Calculated properties

HfO2 (Pca21), C on O's site next to a vacancy of O, charge +1, spin 1/2, on the O site with 4 Hf at a mean 2.18 Å and the O site with 4 Hf at a mean 2.18 Å, about C1 symmetry, nucleus: Hf with 6 O at 2.06 to 2.34 Å and 1 C at 2.44 Å, 2.44 Å from the atom with the most spin; r²SCAN on HSE06 geometries (remark: this charge is never the stable one; the electron may be partly the host's own; the isotropic part lacks core polarization); ¹⁷⁷Hf isotropic hyperfine parameter a_iso: 31.3 MHz; ¹⁷⁷Hf dipolar HFC A_dip (A∥ = A_iso + 2A_dip): 7.22 MHz
hafnium zirconate (Pc), N(O)–Si(Hf) center, polar orthorhombic phase, Hf and Zr in alternate (001) planes, charge 0, spin 1/2, on the O site with 2 Hf and 1 Zr at a mean 2.11 Å, about C1 symmetry, nucleus: Hf with 6 O at 2.10 to 2.22 Å and 1 N at 2.25 Å, 2.25 Å from the atom with the most spin; DFT-HSE06 (remark: this charge is never the stable one; the isotropic part lacks core polarization); ¹⁷⁷Hf isotropic hyperfine parameter a_iso: -21.0 MHz; ¹⁷⁷Hf dipolar HFC A_dip (A∥ = A_iso + 2A_dip): -0.69 MHz